Computed values

CoB (cobalt monoboride) (space group Pnma), (210) facet by r2SCAN (remark: on (210), O next to B and Co, H to Co) → energy of H2O's fragments side by side in r2SCAN -0.63 eV
Hf11 N12 (space group P-1), (2-30) facet by r2SCAN (remark: on (2−30), O next to Hf, H to N) → energy of H2O's fragments side by side in r2SCAN -1.63 eV
Hf8 N5 (space group P-4m2), (001) facet by r2SCAN (remark: on the Hf2N side of (001), next to Hf) → energy of H2O's fragments side by side in r2SCAN -2.60 eV
Fe3 Ir13 (space group Amm2), (111) facet by r2SCAN (remark: on the FeIr3 side of (111), O next to Fe and Ir, H to Ir) → energy of H2O's fragments side by side in r2SCAN -1.09 eV
Sc4NiIr3 (space group I4/mmm), (114) surface by r2SCAN (remark: on (114), O next to Ni and Sc, H to Ir) → energy of H2O's fragments side by side in r2SCAN -2.94 eV
Co1 Ga5 Sc1 (space group P4/mmm), (112) facet by r2SCAN (remark: on (112), next to Ga and Sc) → energy of H2O's fragments side by side in r2SCAN -0.86 eV
Hf2 Ni2 Pd1 (space group I4/mmm), (110) facet by r2SCAN (remark: on (110), next to Hf) → energy of H2O's fragments side by side in r2SCAN -2.94 eV
LuCrO₃ (lutetium chromite) (space group Pnma), (121) facet by r2SCAN (remark: on (121), O next to Cr and Lu, H to O) → energy of H2O's fragments side by side in r2SCAN -2.47 eV
Co1 Fe1 Si2 (space group P2₁), (100) facet by r2SCAN (remark: on (100), O next to Co and Si, H to Fe) → energy of H2O's fragments side by side in r2SCAN -1.17 eV
N2 Zr3 (space group R-3m), (01-15) facet by r2SCAN (remark: on (01−15), next to Zr) → energy of H2O's fragments side by side in r2SCAN -2.42 eV
Ge4 Sc2 Ta3 (space group P2₁/c), (100) facet by r2SCAN (remark: on (100), next to Sc and Ta) → energy of H2O's fragments side by side in r2SCAN -2.58 eV
rock-salt titanium monocarbide, (310) facet by r2SCAN (remark: on (310), O next to Ti, H to C) → energy of H2O's fragments side by side in r2SCAN -2.41 eV
As1 S1 Sc3 (space group Pnma), (101) facet by r2SCAN (remark: on (101), next to Sc) → energy of H2O's fragments side by side in r2SCAN -3.89 eV
Hf2 Ni3 Si1 (space group P6₃/mmc), (11-20) facet by r2SCAN (remark: on (11−20), next to Hf and Ni) → energy of H2O's fragments side by side in r2SCAN -2.37 eV
B2 Fe1 V2 (space group P4/mbm), (201) facet by r2SCAN (remark: on (201), O next to Fe and V, H to B and V) → energy of H2O's fragments side by side in r2SCAN -2.23 eV
Be2 Fe1 Ni3 (space group P4/mmm), (103) facet by r2SCAN (remark: on (103), O next to Be and Ni, H to Fe and Ni) → energy of H2O's fragments side by side in r2SCAN -1.66 eV
Au3 Ba1 Si1 (space group I4mm), (112) facet by r2SCAN (remark: on the Si side of (112), O next to Au and Ba, H to Si) → energy of H2O's fragments side by side in r2SCAN -0.77 eV
NiRh3Zn4 (space group P4/mmm), (110) surface by r2SCAN (remark: on (110), O next to Ni and Zn, H to Ni and Rh) → energy of H2O's fragments side by side in r2SCAN -0.75 eV
YZr2N3 (space group I4/mmm), (110) surface by r2SCAN (remark: on (110), O next to Y, H to N) → energy of H2O's fragments side by side in r2SCAN -1.16 eV
Al1 Hf1 Ti1 (space group P6₃/mmc), (11-20) facet by r2SCAN (remark: on (11−20), O next to Hf and Ti, H to Al, Hf and Ti) → energy of H2O's fragments side by side in r2SCAN -3.07 eV
Hf4C3 (space group C2/c), (24-1) surface by r2SCAN (remark: on (24−1), O next to Hf, H to C) → energy of H2O's fragments side by side in r2SCAN -1.69 eV
B4 Mo1 Ta2 Ti3 (space group P2/m), (012) facet by r2SCAN (remark: on (012), O next to Ta and Ti, H to B, Ta and Ti) → energy of H2O's fragments side by side in r2SCAN -3.44 eV
TmFe2B2 (space group I4/mmm), (001) surface by r2SCAN (remark: on (001), O next to Tm, H to B and Tm) → energy of H2O's fragments side by side in r2SCAN -2.94 eV
Al2 Fe1 Ni5 (space group Pbam), (041) facet by r2SCAN (remark: on (041), O next to Al, Fe and Ni, H to Ni) → energy of H2O's fragments side by side in r2SCAN -1.79 eV